Sr2TiSnO6 (I4/m) by RPBE (remark: doubtful: it includes the strain energy of another functional's geometry) -> ΔE_mix vs. I4/mcm SrTiO3 and I4/mcm SrSnO3 4.498 meV atom⁻¹